Calculated properties

the reaction Ni(tmeda)Cl2(g) + 3/2 Si2H6(g) → NiSi2(s) + tmeda(g) + SiCl2(g) + 9/2 H2(g) (tmeda: tetramethylethylenediamine) was studied in ωB97M-V with measured sublimation enthalpies and rev-vdW-DF2's formation energy of the solid (remark: this method missed its lab check), where its reaction enthalpy at 298 K equals -0.62 eV. Within binary-encounter-Bethe (BEB) theory on Hartree-Fock orbitals with an ωB97M-V threshold, gaseous Ru(C6H6)(cod) (name: (benzene)(1,5-cyclooctadiene)ruthenium) (remark: not checked against measurements; Hartree-Fock's electronic state may differ from DFT's) is found to have a 50 eV total electron ionisation (EI) cross-section of 36.9 Å², a 70 eV total electron ionisation (EI) cross-section of 38.9 Å², a 100 eV total electron ionisation (EI) cross-section of 37.8 Å², a 200 eV total electron ionisation (EI) cross-section of 30.0 Å², a 500 eV total electron ionisation (EI) cross-section of 17.6 Å² and a 1000 eV total electron ionisation (EI) cross-section of 10.7 Å². Within PBE0-D3(BJ), the gas-phase reaction BiCl2(NEtMe) → BiCl2 + NEtMe is found to have a Bi-L bond length in the reactant (L = leaving ligand, bound through N) of 2.110 Å, a total Wiberg-Mayer bond order to the leaving ligand of 0.90, an inverse compliance constant of the breaking bond of 226 N/m, a net Bader charge on the leaving group in the reactant of -0.40 e and a De to unrelaxed fragments of 212 kJ mol⁻¹. A Ga atom (bonded to 5 O at 1.88 to 2.10 Å) in amorphous oxide with a metal composition of In:Ga:Zn = 2:2:1 (defect-free, quenched sample 2) was studied in r²SCAN (remark: such values missed their lab check; a learned potential made the glass), where its ⁷¹Ga quadrupolar coupling constant C_Q equals 13.5 MHz and its asymmetry parameter η of the electric field gradient tensor equals 0.82. C on Si's site next to C on Si's site in alpha-quartz SiO2 [P3221] (charge +1, C1 symmetry, local vibrational mode: the 2nd highest of 5) was studied in r²SCAN, where its fraction of the mode's kinetic energy on the defect C atom that is farther from its nearest O equals 0.67, its modal KE fraction (O neighbour, 1.27 Å from defect C) equals 0.21, its modal KE fraction (O neighbour, 1.28 Å from defect C) equals 0.07 and its displacement angle θ from the c axis (defect C with the longer nearest-O distance) equals 56 deg. Within r2SCAN+rVV10, initially unpassivated ruthenium (10-10) surface with oxygen adsorbed to an areal density of 1.1 atoms/nm² (0.92 nm² cell) (remark: its electronic state is in doubt; r2SCAN+rVV10's magnetism here may be an artefact) is found to have a mean Bader charge of added O bonded to 3 Ru of -0.90 e and a d_O-Ru (avg.), added O bound to 3 Ru of 2.013 Å. the gas-phase reaction BiH2(NiPr2) → BiH + HNiPr2 was studied in transition-state theory on ωB97M(2)//PBE0-D3(BJ) (remark: not checked against measurements; the products need a change of spin), where its log10 of the first-order rate coefficient at the high-pressure limit, in s⁻¹, at 200 °C equals -1.3, its log10 of the first-order rate coefficient at the high-pressure limit, in s⁻¹, at 300 °C equals 1.2 and its log10 of the first-order rate coefficient at the high-pressure limit, in s⁻¹, at 400 °C equals 3.0. Within scalar-relativistic r2SCAN, a neutral Si atom interacting with a neutral Pb atom in vacuum (lowest electronic state found, relative to the separate atoms) (remark: not checked against measurements) is found to have an energy relative to the separated atoms at R = 0.6 Å of 956.5 eV, an energy relative to the separated atoms at R = 0.7 Å of 578.3 eV, an energy relative to the separated atoms at R = 0.8 Å of 355.5 eV and an energy relative to the separated atoms at R = 0.9 Å of 219.8 eV.